crystal, case, functional, remark, result
"OH-terminated α-cristobalite SiO2(101), 4.9 single SiOH/nm²", "reaction O-H* + Ta(NMe2)5 → O-Ta(NMe2)4* + HNMe2 (first ligand exchange), A = 1.63 nm² per surface cell", RPBE//r²SCAN+rVV10, not checked against measurements, "adsorption energy before reaction (negative if bound) 0.43 eV; reaction energy (from the separated reactants to the separated products) 0.01 eV; reaction energy (from the separated reactants to the separated products, at the best site found) -0.58 eV; reaction energy (from the separated reactants to the adsorbed products, before desorption) 0.53 eV; desorption energy of the gaseous product -0.52 eV"
clean Si(001)-2×1, "reaction SiH3Cl(g) → SiH2Cl* + H* (dissociative adsorption) at neighbouring atoms of two dimers in one row (bare Si and bare Si), 2.36 nm² cell", r²SCAN+rVV10, not checked against measurements, adsorption energy before reaction (negative if bound) -0.48 eV